Calculated properties

formula; space group; theory; result; experimental value
RbLaSe2; R-3m; DFT (PBE); "calculated density 4.57 g/cm³; energy above the lowest-energy combination of other phases -139 meV atom⁻¹; cohesive energy per atom 4.37 eV atom⁻¹"; -
Li7AlSi2; P2_1/m; DFT (PBE); atomic volume 14.9 Å³ per atom; -
K2BaSnTe4; I-42m; DFT (r2SCAN); atomic volume 38.2 Å³ per atom; -
La4AsP2; Cmc2_1; DFT (r2SCAN); ΔHf -1.54 eV atom⁻¹; -
Li2TiF6; P4_2/mnm; DFT (r2SCAN); calculated Eg^dir 5.11 eV; -
HgSe; C2/c; r²SCAN+D4; "calculated density 8.40 g/cm³; energy above the lowest-energy combination of other phases 38 meV atom⁻¹"; HgSe (sphalerite, F-43m): density = 8.25 g/cm³
Ba2BiO3I; C2/m; r²SCAN+rVV10; atomic volume 26.5 Å³ per atom; -
Pb2MoO5; C2/m; hybrid DFT (HSE06); calculated Eg^dir 4.07 eV; -